DFT results

A (110) slab of ordered W0.5Mo0.5Si2 (Cmme, No. 67) (thickness t = 3.9 Å) was studied in DFT (r2SCAN) (remark: doubtful: it includes the strain energy of another functional's geometry), where its surface energy equals 2.58 J/m^2.